A two-dimensional (2D) nanosheet of Se4SnTi (under an in-plane biaxial strain of +1%) was studied in GGA-PBE (remark: doubtful), where its electronic DOS in a window of about ±0.2 eV centered on the Fermi energy equals 0.258 states/eV per atom.
orthorhombic Mo6W (No. 69) (-3% biaxial strain parallel to (010), zero out-of-plane strain) was studied in GGA-PBEsol, where its electronic DOS in a window of about ±0.2 eV centered on the Fermi energy equals 0.552 states/eV per atom, its energy relative to the unstrained structure equals 62.99 meV per atom and its average in-plane stress (tensile positive) equals -23.14 GPa.